r2SCAN+rVV10 run on Sc₄FePd₃Sb₄ [P4̄3m] finished: E_f = -1.0 eV/atom
DFT (r2SCAN) run on defect-spinel dialuminum trisulfide finished: E_f = -1.2 eV/atom [expt.: Al2S3 (P61): formation enthalpy = -172.9 kcal/mol (298 K, combustion microbomb calorimetry)]
DFT-PBEsol run on YCr₂Si₂C [P4/mmm] finished: E_f = -0.5 eV/atom
r2SCAN+U run on Fe₂O(PO₄) [P4₁22] finished: E_f = -2.1 eV/atom
DFT (r2SCAN) run on TaRhCu [I4mm] finished: E_f = -0.3 eV/atom
DFT (r2SCAN) run on Sr₃Nb₂As₄ [Pnma] finished: E_f = -1.0 eV/atom
DFT (r2SCAN) run on LaNiB [P2₁/c] finished: E_f = -0.4 eV/atom
r2SCAN+rVV10 run on LiTlBr₄ [I4̄] finished: E_f = -0.9 eV/atom